RhPt3 (Cmmm, orthorhombic) by LDA → average DOS within approximately ±0.2 eV of the Fermi level 1.811 states/eV per atom